Calculations on an unsupported 6-cation-layer (001) slab cleaved from ferroelectric o-HfO₂ (Pca21) (polar axis c, with 2 × (O added as a peroxide) on each face per 26 Å² cell, faces named by its polarization as cut) with LDA on r²SCAN+rVV10 geometries (remark: not checked against measurements; the film left that phase as it relaxed, and what it became depends on the search) yield a surface excess energy per unit area relative to the parent crystal and gaseous O₂ at 0 K, averaged over both sides of 1.716 J m-2, a relative energy (references: bulk monoclinic P21/c and free O₂, 0 K) of 516.1 meV per cation and a vacuum level difference between the polar faces (positive minus negative) of 0.00 eV. Calculations on the aqueous acid–base equilibrium C₂H₄N₃⁺ ⇌ H⁺ + C₂H₃N₃ (ligand, in any protonation state: 1,2,3-triazole) with ωB97M-V/SMD//B3LYP-D4 with no outer waters and a literature proton hydration energy (remark: this method missed its lab check; the method's mean absolute error on like measurements is 3.0 log units) yield a pKa (25 °C) of -2.8 and a standard reaction Gibbs energy at 25 °C of -16.0 kJ mol⁻¹.